{"compound": "ZrSiO4", "space_group": "I4_1/amd, no. 141", "system": "La dopant on a Zr site next to a N dopant on an O site, most stable geometry for each charge state", "method": "HSE06 hybrid DFT", "remark": "the pair may not be bound; not checked against measurements", "relaxation volume (charge -2, Fermi level at the valence band top) [Å³]": 21.7, "relaxation volume (charge -2, Fermi level at the conduction band bottom) [Å³]": 12.9, "slope of the formation energy with tensile biaxial strain in the (001) plane (charge -2, Fermi level at the valence band top) [meV/%]": -360, "slope of the formation energy with tensile strain under uniaxial stress along [100] (charge -2, Fermi level at the valence band top, minimum over orientations) [meV/%]": -175, "slope of the formation energy with tensile strain under uniaxial stress along [100] (charge -2, Fermi level at the valence band top, maximum over orientations) [meV/%]": -170}
{"compound": "ZnO", "system": "Ag dopant on a Zn site, most stable geometry for each charge state", "method": "HSEsol", "remark": "not checked against measurements", "relaxation volume (charge +1, Fermi level at the valence band top) [Å³]": 7.5, "relaxation volume (charge +1, Fermi level at the conduction band bottom) [Å³]": 9.8, "slope of the formation energy with tensile biaxial strain in the (001) plane (charge +1, Fermi level at the valence band top) [meV/%]": -129, "slope of the formation energy with tensile strain under uniaxial stress along [100] (charge +1, Fermi level at the valence band top, minimum over orientations) [meV/%]": -70, "slope of the formation energy with tensile strain under uniaxial stress along [100] (charge +1, Fermi level at the valence band top, maximum over orientations) [meV/%]": -18}
{"compound": "GaP", "system": "Ni dopant on a Ga site, most stable geometry for each charge state", "method": "HSE06 hybrid DFT", "remark": "not checked against measurements", "relaxation volume (charge -1, Fermi level at the valence band top) [Å³]": -4.1, "relaxation volume (charge -1, Fermi level at the conduction band bottom) [Å³]": -0.9, "slope of the formation energy with tensile biaxial strain in the (001) plane (charge -1, Fermi level at the valence band top) [meV/%]": 26, "slope of the formation energy with tensile strain under uniaxial stress along [110] (charge -1, Fermi level at the valence band top, minimum over orientations) [meV/%]": -2, "slope of the formation energy with tensile strain under uniaxial stress along [110] (charge -1, Fermi level at the valence band top, maximum over orientations) [meV/%]": 27}
{"compound": "theta-Al2O3", "space_group": "C2/m", "system": "Sc on Al's site next to a vacancy of Al, in the lowest form on its migration path", "method": "DFT (PBEsol)", "remark": "a rival form or path lies close; not checked against measurements", "relaxation volume (charge -3, Fermi level at the valence band top) [Å³]": 5.8, "relaxation volume (charge -3, Fermi level at the conduction band bottom) [Å³]": -15.8}
{"compound": "diamond cubic Si", "space_group": "Fd-3m", "system": "Al on Si's site next to interstitial Cr, in its lowest form at each charge", "method": "DD-r²SCAN", "relaxation volume (charge +1, Fermi level at the valence band top) [Å³]": 11.9, "relaxation volume (charge +1, Fermi level at the conduction band bottom) [Å³]": 9.2, "slope of the formation energy with tensile biaxial strain in the (001) plane (charge +1, Fermi level at the valence band top, minimum over orientations) [meV/%]": -113, "slope of the formation energy with tensile biaxial strain in the (001) plane (charge +1, Fermi level at the valence band top, maximum over orientations) [meV/%]": -55, "slope of the formation energy with tensile strain under uniaxial stress along [110] (charge +1, Fermi level at the valence band top, minimum over orientations) [meV/%]": -65, "slope of the formation energy with tensile strain under uniaxial stress along [110] (charge +1, Fermi level at the valence band top, maximum over orientations) [meV/%]": -4}
{"compound": "beta-Ga2O3", "system": "Be dopant on a Ga site next to a Si dopant on a Ga site, most stable geometry for each charge state", "method": "r2SCAN meta-GGA", "remark": "not checked against measurements", "relaxation volume (charge 0) [Å³]": -12.4, "slope of the formation energy with tensile biaxial strain in the (001) plane (charge 0) [meV/%]": 168, "slope of the formation energy with tensile strain under uniaxial stress along [100] (charge 0) [meV/%]": 12}
{"compound": "rutile GeO2", "space_group": "P4_2/mnm, no. 136", "system": "interstitial Sb, ground-state configuration along the migration path", "method": "HSE06 hybrid DFT", "remark": "a rival form or path lies close; not checked against measurements", "relaxation volume (charge +3, Fermi level at the valence band top) [Å³]": 31.6, "relaxation volume (charge +3, Fermi level at the conduction band bottom) [Å³]": 57.0}
{"compound": "hexagonal La2O3", "space_group": "P-3m1, no. 164", "system": "Hf dopant on a La site next to a Zr dopant on a La site, most stable geometry for each charge state", "method": "DD-r²SCAN", "remark": "not checked against measurements", "relaxation volume (charge -1, Fermi level at the valence band top) [Å³]": -9.0, "relaxation volume (charge -1, Fermi level at the conduction band bottom) [Å³]": -9.5}
{"compound": "rock-salt ZrN", "system": "F dopant on a N site next to a N monovacancy, ground-state configuration along the migration path", "method": "r2SCAN meta-GGA", "remark": "not checked against measurements", "relaxation volume [Å³]": 4.0}
{"compound": "monoclinic ZrO2", "system": "Mg dopant on a Zr site next to a Ta dopant on a Zr site, most stable geometry for each charge state", "method": "DD-r²SCAN", "remark": "not checked against measurements", "relaxation volume (charge -1, Fermi level at the valence band top) [Å³]": -2.8, "relaxation volume (charge -1, Fermi level at the conduction band bottom) [Å³]": -3.1, "slope of the formation energy with tensile biaxial strain in the (001) plane (charge -1, Fermi level at the valence band top) [meV/%]": 89, "slope of the formation energy with tensile strain under uniaxial stress along [100] (charge -1, Fermi level at the valence band top) [meV/%]": -20}
{"compound": "c-BN", "system": "Ti dopant on a B site, most stable geometry for each charge state", "method": "HSE06 hybrid DFT", "remark": "not checked against measurements", "relaxation volume (charge 0) [Å³]": 12.1, "slope of the formation energy with tensile biaxial strain in the (001) plane (charge 0) [meV/%]": -475, "slope of the formation energy with tensile strain under uniaxial stress along [110] (charge 0) [meV/%]": -240}
{"compound": "4H-SiC", "space_group": "P6_3mc, no. 186", "system": "Mg dopant on a Si site next to interstitial H, most stable geometry for each charge state", "method": "HSE06 hybrid DFT", "remark": "not checked against measurements", "relaxation volume (charge 0) [Å³]": 9.8, "slope of the formation energy with tensile biaxial strain in the (001) plane (charge 0) [meV/%]": -262, "slope of the formation energy with tensile strain under uniaxial stress along [100] (charge 0, minimum over orientations) [meV/%]": -136, "slope of the formation energy with tensile strain under uniaxial stress along [100] (charge 0, maximum over orientations) [meV/%]": -82}